## Cd6TeSSe4 (Cm)
PBEsol+D3 results
remark: doubtful: it includes the strain energy of another functional's geometry
ΔE_mix vs. Cmc21 Cd3SSe2 and Cmc21 Cd3TeSe2: 3.586 meV per atom